Calculated properties

Task: estimate the ωB97M-V//ωB97X-D3(BJ) result for the gas-phase dissociative electron attachment e⁻ + As(NH2)(NHtBu)2 → As(NH2)(NHtBu) + NHtBu⁻ (remark: not checked against measurements).
Answer: thermochemical threshold energy at 0 K 2.04 eV

Q: What does ωB97M-V//ωB97X-D3(BJ) give for the gas-phase dissociative ionization e⁻ + SbCl2(NEtMe) → SbCl2⁺ + NEtMe + 2 e⁻ (remark: not checked against measurements)?
A: The thermochemical threshold energy at 0 K is 10.68 eV.

Task: estimate the CCSD(T)//ωB97X-D3(BJ) result for the gas-phase ion-pair formation e⁻ + Al(MeCp)Me2 → Al(MeCp)Me⁺ + CH3⁻ + e⁻ (remark: not checked against measurements).
Answer: thermochemical threshold energy at 0 K 8.21 eV

Task: estimate the CCSD(T)//ωB97X-D3(BJ) result for the gas-phase dissociative electron attachment e⁻ + AlMe3(thf) → AlMe2(thf)⁻ (as loosely held pieces) + CH3 (thf: tetrahydrofuran) (remark: not checked against measurements).
Answer: thermochemical threshold energy at 0 K 3.30 eV

Q: What does CCSD(T)//ωB97X-D3(BJ) give for the gas-phase dissociative ionization e⁻ + Al(OEt)3 → Al(OEt)2⁺ (rearranged) + OEt + 2 e⁻ (remark: not checked against measurements; a structure keeps a stray imaginary mode)?
A: The thermochemical threshold energy at 0 K is 11.64 eV.

Task: estimate the CCSD(T)//ωB97X-D3(BJ) result for the electron-induced ion-pair dissociation of gaseous Fe(CO)3(PH3) into PH3⁺ and Fe(CO)3⁻ (remark: not checked against measurements; some of this molecule's thresholds have a large triples correction; a ground state's spin is unsure; spin-contaminated).
Answer: thermochemical threshold energy at 0 K 9.45 eV

Task: estimate the PBE0-D3(BJ)//ωB97X-D3(BJ) result for the gas-phase dissociative ionization e⁻ + Co(CO)2(NO)(NMe3) → Co(CO)2(NO) + NMe3⁺ + 2 e⁻ (remark: not checked against measurements).
Answer: thermochemical threshold energy at 0 K 8.66 eV

Q: What does CCSD(T)//ωB97X-D3(BJ) give for the gas-phase dissociative electron attachment e⁻ + Mo(NtBu)Me → Mo(NtBu) + CH3⁻ (remark: not checked against measurements; some of this molecule's thresholds have a large triples correction; a ground state's spin is unsure; spin-contaminated)?
A: The thermochemical threshold energy at 0 K is 2.70 eV.

Task: estimate the CCSD(T)//ωB97X-D3(BJ) result for the gas-phase dissociative ionization e⁻ + Mo(NtBu)Br → MoBr⁺ + NtBu + 2 e⁻ (remark: not checked against measurements; some of this molecule's thresholds have a large triples correction).
Answer: thermochemical threshold energy at 0 K 13.04 eV

Task: estimate the CCSD(T)//ωB97X-D3(BJ) result for the gas-phase ion-pair formation e⁻ + CuCp(OH2) → CuCp⁻ + H2O⁺ + e⁻ (remark: not checked against measurements; a structure keeps a stray imaginary mode).
Answer: thermochemical threshold energy at 0 K 12.73 eV

Task: estimate the CCSD(T)//ωB97X-D3(BJ) result for the gas-phase dissociative ionization e⁻ + MnMe(CO)3 → Mn(CO)3 + CH3⁺ + 2 e⁻ (remark: not checked against measurements; some of this molecule's thresholds have a large triples correction; a ground state's spin is unsure; spin-contaminated).
Answer: thermochemical threshold energy at 0 K 12.34 eV

Q: What does B2GP-PLYP-D3(BJ)//ωB97X-D3(BJ) give for the gas-phase dissociative ionization e⁻ + BMe2(NC4H8) → BMe2 + NC4H8⁺ (rearranged) + 2 e⁻ (ligand: pyrrolidino) (remark: not checked against measurements)?
A: The thermochemical threshold energy at 0 K is 10.46 eV.